Simulation summary

| Compound | Space group | Theory | Result |
|---|---|---|---|
| orthorhombic Nb₃C₂ | #70 | r2SCAN | product of resistivity and electron mean free path along the least favourable axis 27.1 ×10⁻¹⁶ Ω m² |
| tetragonal CuNi₄Ca₂Ge₃ | #115 | r2SCAN | product of resistivity and electron mean free path along the least favourable axis 18.7 ×10⁻¹⁶ Ω m² |
| monoclinic Ga₂Cu₃Ni | #12 | r2SCAN | product of resistivity and electron mean free path along the least favourable axis 12.6 ×10⁻¹⁶ Ω m² |
| orthorhombic nickel trialuminide (NiAl₃) | #63 | r2SCAN | product of resistivity and electron mean free path along the least favourable axis 14.9 ×10⁻¹⁶ Ω m² |
| orthorhombic Sn₃InMg₂ | #65 | r2SCAN | product of resistivity and electron mean free path along the least favourable axis 11.0 ×10⁻¹⁶ Ω m² |
| orthorhombic AuPd₅Nb₆ | #71 | r2SCAN | product of resistivity and electron mean free path along the least favourable axis 9.77 ×10⁻¹⁶ Ω m² |
| monoclinic Co₃Fe₅ | #10 | r2SCAN | product of resistivity and electron mean free path along the least favourable axis 10.7 ×10⁻¹⁶ Ω m²; charge-current spin polarization Pj 74 % |
| CaNbRu2 | P4/mmm | r2SCAN | product of resistivity and electron mean free path along the least favourable axis 17.5 ×10⁻¹⁶ Ω m² |
| orthorhombic Zn₅Rh₆Y | #71 | r2SCAN | product of resistivity and electron mean free path along the least favourable axis 15.9 ×10⁻¹⁶ Ω m² |
| tetragonal PdVNb₆ | #139 | r2SCAN | product of resistivity and electron mean free path along the least favourable axis 18.7 ×10⁻¹⁶ Ω m² |
| monoclinic Mg₂Ca₆Ba | #12 | r2SCAN | product of resistivity and electron mean free path along the least favourable axis 24.9 ×10⁻¹⁶ Ω m²; charge-current spin polarization Pj -15 % |
| Sc4AuSiN | Cmcm | r2SCAN | product of resistivity and electron mean free path along the least favourable axis 59.0 ×10⁻¹⁶ Ω m² |